Computed values

Compound  System  Functional  Remark  Result
O–P bond cleavage in adsorbed PO on Ru(0001), leaving O* and P*  -  harmonic transition-state theory on r2SCAN+rVV10//rev-vdW-DF2  the same calculation in rev-vdW-DF2 missed its lab check on barriers  log10 of the forward rate constant in s⁻¹ at 200 °C 3.5; log10 of the forward rate constant in s⁻¹ at 300 °C 5.1; log10 of the forward rate constant in s⁻¹ at 400 °C 6.2; log10 of the reverse rate constant in s⁻¹ at 300 °C, per site at unit coverages -2.5
the reaction Al(CH3CH(CH2)CH3)2(acac)* → Al(CH3CH(CH2)CH3)(acac)* + CH3CH(CH2)CH3* on Al-terminated RuAl(100)  acac: acetylacetonate  harmonic transition-state theory on optB88-vdW//rev-vdW-DF2  the same calculation in rev-vdW-DF2 missed its lab check on barriers  log10 of the forward rate constant in s⁻¹ at 200 °C 3.6; log10 of the forward rate constant in s⁻¹ at 300 °C 5.2; log10 of the forward rate constant in s⁻¹ at 400 °C 6.3; log10 of the reverse rate constant in s⁻¹ at 300 °C, per site at unit coverages 3.4; log10 of the reactive sticking probability at 300 °C 0.0
step N2H4* + O* → NH2NH* + OH* on Mo(110) with a preadsorbed O coverage of 10.7 nm⁻²  slab area 1.12 × 10⁻¹⁴ cm² per cell  harmonic transition-state theory on rev-vdW-DF2  this method missed its lab check on clean surfaces' barriers; the layer has a lower arrangement that the search missed; the layer rearranges into a higher form than its reference, and a lower one may exist  log10 of the forward rate coefficient in s⁻¹ per surface site at 200 °C, for unit coverages of the reactants 0.0; log10 of the forward rate coefficient in s⁻¹ per surface site at 300 °C, for unit coverages of the reactants 2.2; log10 of the forward rate coefficient in s⁻¹ per surface site at 400 °C, for unit coverages of the reactants 3.7; log10 of the reverse rate constant in s⁻¹ at 300 °C, per site at unit coverages -0.1
SiH3CH2CHCH2* dissociation to SiH2CH2CHCH2* + H* on Ni-terminated δ-Ni2Si(100) (cell axes ordered b < a < c)  -  harmonic transition-state theory on rev-vdW-DF2  this method missed its lab check on barriers; it probably has a faster way to split  log10 of the forward rate constant in s⁻¹ at 200 °C 13.0; log10 of the forward rate constant in s⁻¹ at 300 °C 13.1; log10 of the forward rate constant in s⁻¹ at 400 °C 13.1; log10 of the reverse rate constant in s⁻¹ at 300 °C, per site at unit coverages 10.7; log10 of the reactive sticking probability at 300 °C 0.0
c-[CCCHCHCH]* → CCHCHCHC* on Rh(211)  -  harmonic transition-state theory on r2SCAN+rVV10//rev-vdW-DF2  the same calculation in rev-vdW-DF2 missed its lab check on barriers; the slab's lower magnetic state isn't used  log10 of the forward rate constant in s⁻¹ at 200 °C 9.1; log10 of the forward rate constant in s⁻¹ at 300 °C 9.8; log10 of the forward rate constant in s⁻¹ at 400 °C 10.4; decadic logarithm of the backward rate coefficient in s⁻¹ at 300 °C 0.4
dissociation of adsorbed cyclo[C(CH)CHCHCHCH] into cyclo[C(C)CHCHCHCH]* and H* on Ir(111)  -  harmonic transition-state theory on RPBE//rev-vdW-DF2  -  log10 of the forward rate constant in s⁻¹ at 200 °C 7.1; log10 of the forward rate constant in s⁻¹ at 300 °C 8.2; log10 of the forward rate constant in s⁻¹ at 400 °C 9.0; log10 of the reverse rate constant in s⁻¹ at 300 °C, per site at unit coverages 7.7
reaction W(N(CH3)2)2* → W(CH3NCH2)(N(CH3)2)* + H* on W(110)  -  harmonic transition-state theory on r2SCAN+rVV10//rev-vdW-DF2  the same calculation in rev-vdW-DF2 missed its lab check on barriers  log10 of the forward rate constant in s⁻¹ at 200 °C 4.2; log10 of the forward rate constant in s⁻¹ at 300 °C 5.7; log10 of the forward rate constant in s⁻¹ at 400 °C 6.8; log10 of the reverse rate constant in s⁻¹ at 300 °C, per site at unit coverages -3.3
reaction Cu(CF3C(O)CC(CF3)O)(hfac)* → Cu(hfac)* + CF3C(O)CC(CF3)O* on Al-terminated θ-CuAl2(001)  hfac: hexafluoroacetylacetonate  harmonic transition-state theory on rev-vdW-DF2  this method missed its lab check on barriers; the saddle has no imaginary mode on a rigid slab; the surface itself rearranges; further bonds break past the saddle  log10 of the forward rate constant in s⁻¹ at 200 °C 5.1; log10 of the forward rate constant in s⁻¹ at 300 °C 6.5; log10 of the forward rate constant in s⁻¹ at 400 °C 7.6; log10 of the reverse rate constant in s⁻¹ at 300 °C, per site at unit coverages -2.0